formula  symmetry  system  method  result  observed
A15 Zr3Au  -  +2% biaxial strain in the (110) plane  EAM (force field)  strain-induced change in total energy 4.076 meV atom⁻¹; mean in-plane normal stress in the tension-positive convention 1.413 GPa  -
MoP2  Cmc2_1, orthorhombic  -  rSCAN  D(E) averaged from about 0.2 eV below to about 0.2 eV above EF 0.160 states/eV per atom  -
Os2AuZn4Ga  R-3m, rhombohedral  -  DFT (PBE)  heat of formation 0.3 eV atom⁻¹  -
TiNbO4  R-3m, rhombohedral  -  DFT (PBEsol)  volume 10 Å³/atom  -
Li6SiMoO8  Pm, monoclinic  -1.5% biaxial strain in the (001) plane  PBE0@PBE  theoretical electronic band gap 5.4 eV  -
ThB6  Pm-3m, cubic  -0.8% biaxial strain in the (001) plane  optB86b-vdW  theoretical electronic band gap 0.0 eV  unstrained ThB6 (CaB6 type, Pm-3m): band gap 0 eV (a metal, no gap)
BaPbZr2O6  P4/mmm  -  DFT (PBE)  volume 15 Å³/atom  -
SrPtSb  P-6m2  -0.75% biaxial strain in the (0001) plane  DFT (PBEsol)  a 4.477 Å; length of lattice vector c 4.484 Å; density 8.630 g/cc; average nearest-neighbour interatomic distance 2.864 Å; shortest Pt–neighbor distance in the first coordination shell 2.585 Å; longest Pt–X distance (X = first-shell neighbor) 2.585 Å  unstrained SrPtSb (ordered AlB2 type, P-6m2): a = 4.504, c = 4.507 Å
V6GaSi  Pm-3  -  LAK  D(E) averaged from about 0.2 eV below to about 0.2 eV above EF 1.593 states/eV per atom  -
NiCu2Zn  P4/mmm  -  SevenNet-l3i5 (machine-learned potential)  softest optical mode frequency at q = 0 (negative if unstable) 157.8 cm^-1  -
AlN  Fm-3m  -0.8% biaxial strain in the (111) plane  PBE+D2  strain-induced change in total energy 2.439 meV atom⁻¹; mean in-plane normal stress in the tension-positive convention -5.843 GPa  -
GaAl3B2N6  P3m1  at 12 GPa  HSE06@PBE  theoretical minimum direct energy gap 5.368 eV  -